Calculated properties

According to SevenNet-l3i5 (machine-learned potential), $\mathrm{V_{Pt}}$[0] (site 1 of 3) in trigonal ordered PtS$_{0.5}$Se$_{1.5}$ in No. 164 (36-atom cell, from the pure elements) (remark: doubtful: it includes the strain energy of another functional's geometry) has a defect formation energy of 1.38 eV.